Relaxed structures from a DFT study of HCl adsorbed on Ru/Si-terminated CsCl-type RuSi(110) precovered with 3.1 Cl per nm²

They can include metastable forms and reference structures, such as a clean host or a free molecule. Learned potentials proposed many of the starting structures, and made any amorphous part.

A slab (Cl4HRu32Si32), relaxed in rev-vdW-DF2 with the first 32 atoms held:
69
Lattice="10.1525 0 0 -3.3842 9.5719 0 0 0 22.5" pbc="T T F"
Ru 0.846 1.196 6
Si 3.384 1.196 6
Ru 5.922 1.196 6
Si 8.46 1.196 6
Si 0 3.59 6
Ru 2.538 3.59 6
Si 5.076 3.59 6
Ru 7.614 3.59 6
Ru -0.846 5.982 6
Si 1.692 5.982 6
Ru 4.23 5.982 6
Si 6.768 5.982 6
Si -1.692 8.375 6
Ru 0.846 8.375 6
Si 3.384 8.375 6
Ru 5.922 8.375 6
Si 0 0 8.072
Ru 2.538 0 8.072
Si 5.076 0 8.072
Ru 7.614 0 8.072
Ru -0.846 2.393 8.072
Si 1.692 2.393 8.072
Ru 4.23 2.393 8.072
Si 6.768 2.393 8.072
Si -1.692 4.786 8.072
Ru 0.846 4.786 8.072
Si 3.384 4.786 8.072
Ru 5.922 4.786 8.072
Ru -2.538 7.179 8.072
Si 0 7.179 8.072
Ru 2.538 7.179 8.072
Si 5.076 7.179 8.072
Ru 0.853 1.19 10.087
Ru 5.924 1.204 10.127
Ru 2.587 3.561 10.114
Ru 7.607 3.593 10.085
Ru -0.869 5.996 10.07
Ru 4.216 5.992 10.112
Ru 0.855 8.37 10.097
Ru 5.886 8.401 10.14
Si 3.377 1.194 10.195
Si 8.464 1.199 10.202
Si 0.006 3.588 10.155
Si 5.084 3.599 10.217
Si 1.682 5.982 10.168
Si 6.773 5.996 10.161
Si -1.688 8.375 10.195
Si 3.372 8.372 10.218
Ru -0.811 2.398 12.12
Ru 0.827 4.773 12.078
Ru 5.993 4.826 12.134
Si 1.67 9.533 12.121
Ru -0.84 9.558 12.136
Si 0.022 0.017 12.223
Ru 7.583 0.029 12.24
Ru 4.249 2.388 12.231
Si 6.83 2.476 12.177
Si -1.633 4.764 12.229
Si 3.405 4.756 12.202
Ru 2.527 7.097 12.176
Ru 7.624 7.135 12.159
Si 1.702 2.401 12.274
Si 4.992 7.228 12.259
Si -0.053 7.157 12.452
Cl 6.139 6.5 14.239
Cl 1.239 7.144 14.392
Cl 7.24 0.302 14.705
H 5.957 1.165 14.749
Cl 4.625 2.079 14.685

A slab (Cl4HRu32Si32), relaxed in rev-vdW-DF2 with the first 32 atoms held:
69
Lattice="10.1525 0 0 -3.3842 9.5719 0 0 0 22.5" pbc="T T F"
Ru 0.846 1.196 6
Si 3.384 1.196 6
Ru 5.922 1.196 6
Si 8.46 1.196 6
Si 0 3.59 6
Ru 2.538 3.59 6
Si 5.076 3.59 6
Ru 7.614 3.59 6
Ru -0.846 5.982 6
Si 1.692 5.982 6
Ru 4.23 5.982 6
Si 6.768 5.982 6
Si -1.692 8.375 6
Ru 0.846 8.375 6
Si 3.384 8.375 6
Ru 5.922 8.375 6
Si 0 0 8.072
Ru 2.538 0 8.072
Si 5.076 0 8.072
Ru 7.614 0 8.072
Ru -0.846 2.393 8.072
Si 1.692 2.393 8.072
Ru 4.23 2.393 8.072
Si 6.768 2.393 8.072
Si -1.692 4.786 8.072
Ru 0.846 4.786 8.072
Si 3.384 4.786 8.072
Ru 5.922 4.786 8.072
Ru -2.538 7.179 8.072
Si 0 7.179 8.072
Ru 2.538 7.179 8.072
Si 5.076 7.179 8.072
Ru 0.852 1.19 10.088
Ru 5.924 1.204 10.127
Ru 2.587 3.561 10.114
Ru 7.606 3.592 10.085
Ru -0.868 5.995 10.069
Ru 4.216 5.993 10.113
Ru 0.855 8.37 10.096
Ru 5.887 8.401 10.141
Si 3.377 1.194 10.195
Si 8.464 1.199 10.203
Si 0.006 3.587 10.155
Si 5.084 3.599 10.216
Si 1.682 5.983 10.168
Si 6.773 5.996 10.161
Si -1.688 8.374 10.196
Si 3.373 8.373 10.219
Ru -0.814 2.4 12.121
Ru 0.827 4.772 12.079
Ru 5.993 4.827 12.134
Si 1.67 9.533 12.123
Ru -0.841 9.559 12.136
Si 0.021 0.018 12.225
Ru 7.582 0.029 12.243
Ru 4.248 2.388 12.229
Si 6.828 2.475 12.178
Si -1.632 4.765 12.228
Si 3.404 4.757 12.199
Ru 2.525 7.099 12.175
Ru 7.626 7.134 12.159
Si 1.701 2.401 12.273
Si 4.991 7.228 12.262
Si -0.052 7.158 12.454
Cl 6.133 6.491 14.238
Cl 1.24 7.139 14.393
Cl 7.23 0.292 14.709
H 5.965 1.146 14.75
Cl 4.617 2.077 14.681

A slab (Cl4HRu32Si32), relaxed in rev-vdW-DF2 with the first 32 atoms held:
69
Lattice="10.1525 0 0 -3.3842 9.5719 0 0 0 22.5" pbc="T T F"
Ru 0.846 1.196 6
Si 3.384 1.196 6
Ru 5.922 1.196 6
Si 8.46 1.196 6
Si 0 3.59 6
Ru 2.538 3.59 6
Si 5.076 3.59 6
Ru 7.614 3.59 6
Ru -0.846 5.982 6
Si 1.692 5.982 6
Ru 4.23 5.982 6
Si 6.768 5.982 6
Si -1.692 8.375 6
Ru 0.846 8.375 6
Si 3.384 8.375 6
Ru 5.922 8.375 6
Si 0 0 8.072
Ru 2.538 0 8.072
Si 5.076 0 8.072
Ru 7.614 0 8.072
Ru -0.846 2.393 8.072
Si 1.692 2.393 8.072
Ru 4.23 2.393 8.072
Si 6.768 2.393 8.072
Si -1.692 4.786 8.072
Ru 0.846 4.786 8.072
Si 3.384 4.786 8.072
Ru 5.922 4.786 8.072
Ru -2.538 7.179 8.072
Si 0 7.179 8.072
Ru 2.538 7.179 8.072
Si 5.076 7.179 8.072
Ru 0.872 1.181 10.081
Ru 5.89 1.212 10.095
Ru 2.529 3.595 10.112
Ru 7.603 3.607 10.084
Ru -0.829 5.971 10.109
Ru 4.215 6.003 10.126
Ru 0.865 8.364 10.139
Ru 5.94 8.355 10.091
Si 3.379 1.197 10.229
Si 8.458 1.19 10.155
Si 0 3.579 10.161
Si 5.078 3.593 10.16
Si 1.686 5.981 10.203
Si 6.772 5.985 10.215
Si -1.686 8.381 10.163
Si 3.379 8.373 10.194
Ru 9.3 2.366 12.08
Ru 5.93 4.725 12.149
Ru -2.513 7.237 12.142
Ru 4.219 9.565 12.111
Si 10.088 0.018 12.226
Si 5.084 0.071 12.235
Si 6.811 2.348 12.233
Ru 4.269 2.456 12.157
Ru 0.766 4.73 12.182
Si 3.322 4.837 12.163
Si 8.41 4.791 12.208
Si 0.056 7.095 12.235
Ru 2.549 7.179 12.236
Si 5.137 7.22 12.236
Ru -0.909 9.552 12.172
Si 1.705 2.321 12.322
Cl 4.462 4.073 14.233
Cl -1.02 7.985 14.267
Cl 1.065 3.49 14.355
H 3.366 8.37 14.812
Cl 2.638 7.282 14.867
